DFT results

We ran DFT (r2SCAN) on Bi on Si's site at the Lomer edge dislocation in Si (elemental silicon) [Fd-3m, No. 227] (Burgers vector 1/2⟨110⟩, line along ⟨110⟩, glide plane (001), core structure: 5/7 ring, one defect per 15.4 Å of line) (remark: the crystal between the cell's cores is strongly sheared) and found that its nearest-neighbour distance of Bi in the bulk, charge state +1 is 2.62 Å and its net charge on the bismuth atom from Löwdin population analysis, for the bulk defect with total charge +1 is 0.31 e.